Computed values

With DFT-HSE06, we obtain for AgZn2BO4 (space group I-42m) (elements: metals) a lowest formation energy of an AB + BA antisite defect pair of 1.05 eV.

Calculations on Cd2SbI (space group I-42d) with G0W0 with spin-orbit coupling yield a calculated electronic band gap of 1.39 eV.

With DFT-r2SCAN, we obtain for TiNiZn2 (space group Fm-3m) an E_f of -0.23 eV per atom.

With r²SCAN+rVV10, we obtain for Na2AuBi (space group Cmcm) a shear modulus of 14 GPa and a Young's modulus E of 37 GPa.

With r²SCANh, we obtain for NdTiTaO6 (space group Pc) (remark: 4f levels left out) a calculated smallest direct band-gap energy Eg,dir of 4.93 eV and a calculated band gap with SOC of 4.89 eV.

With DFT-r2SCAN, we obtain for Mn3Ni2Cu (space group P-3m1) a magnetization M of 2.17 μB/atom.

Calculations on CaPd3O6 (space group Cmmm) (temperature: 300) with Boltzmann equation in PET-MAD, on a structure that the potential relaxed and DFT didn't yield an isotropic average of the lattice thermal conductivity κl at 300 K from MLP-based BTE calculations of 29.02 W/(m K), a highest principal lattice thermal conductivity at 300 K from the Peierls–Boltzmann equation with a machine-learned force field of 33.49 W/(m K), a MLIP-BTE phonon thermal conductivity at 300 K, minimised over all directions of 23.02 W/(m K), a lattice thermal conductivity anisotropy ratio κ_max/κ_min at 300 K (BTE, machine-learned potential) of 1.45, an average lattice thermal conductivity without isotope scattering at 300 K from the Boltzmann transport equation with a machine-learned interatomic potential of 30.23 W/(m K) and an average phonon linewidth as a percentage of frequency at 300 K from a BTE calculation with a machine learning potential (MLP) of 0.80 %.

Calculations on the (14-50) surface of TlCu3In6GeTe13 (space group R3) with r²SCAN+rVV10 (remark: may be polar) yield a surface energy of 0.48 J m-2.

With Boltzmann equation in the hybrid HSE06, we obtain for Ba6Gd2W3O18 (space group R-3) (temperature: 300) a HSE06 average phonon linewidth-to-frequency ratio at 300 K of 5.1 % and a relative coherence contribution to the lattice thermal conductivity at 300 K (BTE, HSE06) of 44.30 %.

With DFT-r2SCAN, we obtain for SnWO4 (space group Pnna) a lattice thermal conductivity κa at 300 K from r2SCAN BTE calculations of 1.90 W/(m K), a phonon thermal conductivity along b at 300 K from r²SCAN Boltzmann transport calculations of 1.64 W/(m K), a phonon thermal conductivity along the c axis at 300 K from r2SCAN Boltzmann transport calculations of 1.62 W/(m K), a r2SCAN BTE mean free path Λ50 at 50% thermal conductivity accumulation at 300 K of 1.6 nm, a direction-averaged phonon thermal conductivity of the isotopically pure crystal at 300 K from the Boltzmann transport equation with r2SCAN of 1.73 W/(m K) and a four-phonon scattering rate of heat-carrying phonons normalized to their total rate at 300 K (Boltzmann equation, r2SCAN functional) of 20.0 %.

Experimentally, SnSe2 (CdI2 type, P-3m1) has a band gap of 0.97 eV (single crystal, 300 K, indirect, forbidden transitions, optical absorption edge). With G0W0 with spin-orbit coupling, we obtain for 4H-SnSe2 (space group P63mc) a calculated electronic band gap of 1.23 eV.

Measurements on InAs (phase not stated) find a bulk modulus of 57.9 GPa (293 K, from single-crystal elastic constants). Calculations on InAs (space group Pa-3) with r²SCAN+rVV10 yield an incompressibility of 59 GPa.

With DFT-r2SCAN, we obtain for Ga2Al3SI9 (space group P-1) a magnetization M of 0.00 μB/atom.

Calculations on HoRh3B2 (space group P6/mmm) with DFT-r2SCAN yield a lowest principal resistivity ρ_min at 300 K (phonon scattering only) of 15.58 micro-ohm cm, an electrical resistivity anisotropy ratio (max/min) of 5.25, a r2SCAN electron-phonon resistivity at 77 K in the Ziman approximation of 6.36 micro-ohm cm, a r2SCAN phonon-limited TCR at 300 K of 0.365 % per K, a r2SCAN Drude scattering time τ at 300 K of 5.9 fs and a ħω_p (r²SCAN) of 4.97 eV.

With ensemble Monte Carlo (on r²SCAN's valleys corrected by HSE06), we obtain for GeSiS4 (space group P-4m2) a drop in electron drift velocity from its peak to its value at twice the peak field of 21 %, a peak electron drift velocity of 1.45 10⁷ cm/s, a field strength at which the electron drift velocity rises to 90% of its maximum of 110 kV/cm, a Monte Carlo electron mobility along the field of 180 cm²/Vs, an electron peak-velocity field of 160 kV/cm and an electron ⟨E⟩ at 100 kV/cm of 0.078 eV.

Calculations on CsCo2As2 (space group Amm2) with r²SCAN+DMFT at 600 K with no U on the anions and a fixed double counting, paramagnetic, from the conductivity under 0.5 eV yield an effective plasma frequency ωp from the DMFT optical spectral weight below 0.5 eV of 2.85 eV.